Calculated properties

crystal; case; functional; remark; Ru 3d5/2 chemical shift referenced to the substrate's own Ru 3d5/2 line [eV]; Ru 3d5/2 initial-state shift vs. the substrate line [eV]; Ru 3d5/2 core-level shift from the substrate line (final-state part only) [eV]
bare RuAl(110); "surface Ru atom (bonded to 6 Al and 4 Ru, and to 2 C and Co of the adsorbate; 0.3 Å above the adsorbate-free surface's top heavy atom; one of 2 alike) beside intact adsorbed CoCp2, coverage 1.00 per nm²"; r²SCAN ΔSCF on r²SCAN+rVV10 geometries; "its lab check passed, but had no case like this; partly dissociated, with a bond stretched by over 18%; at best metastable, as a reacted form is lower"; 0.45; 0.46; -0.01